Simulation summary

crystal; functional; remark; segregation energy, E_seg, with respect to the most stable bulk site in Cu (negative for attraction) [eV]
Ru diffusion along the Σ5(210)[001] STGB in fcc Cu; r2SCAN meta-GGA; this method missed its lab check; -0.08